## ordered MoS1.5Te0.5, two-dimensional crystal, isotropic in-plane strain of +3%
DFT (PBE) results
mean electron effective mass: 0.43 electron masses

## orthorhombic PbSnSSe (space group Amm2, orthorhombic), ε_[100] = -2%, uniaxial
rev-vdW-DF2 results
remark: doubtful: the result may have an error that comes from the set-up or the analysis
mean electron effective mass: 0.22 electron masses

## orthorhombic CoNiF4 (space group Cmmm, orthorhombic)
mBJ results
mean electron effective mass: 2.95 electron masses

## monoclinic ordered K0.5Na0.5HTe (space group Pm, monoclinic)
LDA+U results
mean electron effective mass: 0.27 electron masses

## monoclinic ordered Cd0.5Zn0.5WO4 (space group P2, monoclinic), under +4.5% shear between [001] and [010]
DFT (PBE) results
mean electron effective mass: 1.66 electron masses

## monoclinic ordered W0.25Mo0.75SSe (space group Pm, monoclinic)
rev-vdW-DF2 results
mean electron effective mass: 0.65 electron masses

## CaV2O6 (space group C2/m), at 6 GPa
DFT (PBE) results
mean electron effective mass: 1.81 electron masses

## monoclinic InGaScAlO6 (space group Cm, monoclinic), (001) biaxial strain, ε = +1.2%
DFT (PBE) results
mean electron effective mass: 0.34 electron masses